Simulation summary

| Crystal | Space group | Functional | Inverse range of the screening [Å⁻¹] |
|---|---|---|---|
| La1 Li1 Mo6 S2 Se6 | P1, triclinic | a fit to the RPA's screening (on r²SCAN's bands) | 1.35 |
| Hf1 O8 Sn3 | P2, monoclinic | a fit to the RPA's screening (on r²SCAN's bands) | 1.46 |
| aluminum monophosphide | Fd-3, cubic | a fit to the RPA's screening (on r²SCAN's bands) | 0.98 |
| Mg3 O1 Si1 | C2/c, monoclinic | a fit to the RPA's screening (on r²SCAN's bands) | 1.10 |
| gahnite (zinc aluminate) | - | a fit to the RPA's screening (on r²SCAN's bands) | 1.49 |
| Sc2IF5 | Cmmm | a fit to the RPA's screening (on r²SCAN's bands) | 1.21 |
| Li3Ag15IBr17 | P31m | a fit to the RPA's screening (on r²SCAN's bands) | 1.21 |
| BaCu2TeSe | Pnma | a fit to the RPA's screening (on r²SCAN's bands) | 1.28 |
| MgZn2O3 | Cmc21 | a fit to the RPA's screening (on r²SCAN's bands) | 1.38 |
| F4 O4 Sn3 | P2$_1$/c, monoclinic | a fit to the RPA's screening (on r²SCAN's bands) | 1.41 |
| O5 Si1 Tl2 | C2/c, monoclinic | a fit to the RPA's screening (on r²SCAN's bands) | 1.33 |
| As12 Ga11 Tl1 | P3m1, trigonal | a fit to the RPA's screening (on r²SCAN's bands) | 1.18 |
| In1 Mg11 S4 Se8 | P1, triclinic | a fit to the RPA's screening (on r²SCAN's bands) | 1.15 |
| carbon dioxide | Pa-3, cubic | a fit to the RPA's screening (on r²SCAN's bands) | 1.41 |
| F3 O3 Rb2 Sr1 Ta1 | R3m, rhombohedral | a fit to the RPA's screening (on r²SCAN's bands) | 1.37 |
| Ag4 Al1 I3 Te2 | I-4m2, tetragonal | a fit to the RPA's screening (on r²SCAN's bands) | 1.17 |
| Bi3 Ga1 O6 | Cmc2$_1$, orthorhombic | a fit to the RPA's screening (on r²SCAN's bands) | 1.31 |
| pyrochlore Dy$_2$Hf$_2$O$_7$ | - | a fit to the RPA's screening (on r²SCAN's bands) | 1.43 |
| BeSiAs2 | Pca21 | a fit to the RPA's screening (on r²SCAN's bands) | 1.23 |
| Al2 Ge1 Se4 | R-3m, rhombohedral | a fit to the RPA's screening (on r²SCAN's bands) | 1.18 |
| Al2 In1 O6 Sc1 | Pmc2$_1$, orthorhombic | a fit to the RPA's screening (on r²SCAN's bands) | 1.49 |
| As6 Be1 Si3 Zn2 | C2, monoclinic | a fit to the RPA's screening (on r²SCAN's bands) | 1.22 |
| Ag1 Cd1 Hg1 In1 Se4 | I-4, tetragonal | a fit to the RPA's screening (on r²SCAN's bands) | 1.16 |
| Al2 Bi1 Sb1 | I-42d, tetragonal | a fit to the RPA's screening (on r²SCAN's bands) | 1.11 |
| Ba2 Ca2 H5 Rb1 S4 Sr2 | C2/m, monoclinic | a fit to the RPA's screening (on r²SCAN's bands) | 1.21 |
| Ag1 Hg2 In1 S4 | I-42m, tetragonal | a fit to the RPA's screening (on r²SCAN's bands) | 1.21 |
| Ag1 Te2 Y1 | P-42$_1$m, tetragonal | a fit to the RPA's screening (on r²SCAN's bands) | 1.23 |
| Al5 O12 Sc3 | Ia-3d, cubic | a fit to the RPA's screening (on r²SCAN's bands) | 1.43 |
| Ba5 Mg2 O16 Si4 Sr1 | P2, monoclinic | a fit to the RPA's screening (on r²SCAN's bands) | 1.40 |
| chalcopyrite silver aluminum ditelluride | - | a fit to the RPA's screening (on r²SCAN's bands) | 1.16 |
| Cd1 I1 | P-3m1, trigonal | a fit to the RPA's screening (on r²SCAN's bands) | 1.14 |
| thallium(I) orthovanadate | P6$_3$, hexagonal | a fit to the RPA's screening (on r²SCAN's bands) | 1.23 |